DFT results

At the AM05 level, monoclinic ZnMgCd₂S₃Te (space group Pm) (remark: doubtful: it includes the strain energy of another functional's geometry) shows an alloy formation enthalpy from the Pm parent compounds Cd₂Zn₂S₃Te and Cd₂Mg₂S₃Te of -22.45 meV/atom.